First-principles data

| Compound | Case | Functional | Remark | ω_harm [cm⁻¹] |
|---|---|---|---|---|
| α-cristobalite SiO2(101) slab bearing 4.9 single silanols (≡Si-OH) per square nanometer of surface | band of the Hf-Cl stretch of Cl bonded to Hf (one mode per cell) at the reacting site after the step O-HfCl3* + H → O-HfCl2* + HCl (earlier: HfCl4 binds at O-H and loses Cl as HCl), in-plane cell area of 1.6 nm² | rev-vdW-DF2 | such values missed their lab check in r2SCAN+rVV10; the product may have lower forms; less sure, as it couples to atoms that were held | 318 |